With r2SCAN+rVV10, we obtain for Mg substituting for In (next to 6 Cu) in CoCuIn2 (P6/mmm) (1 in 18) a density of electronic states g(E) within roughly 0.4 eV on either side of the Fermi level of 0.348 states/eV per atom, a spin polarization near EF of -27.06 %, a net μ_spin per cell of 13.1 μB and a max. atomic spin moment ms of 1.639 μB.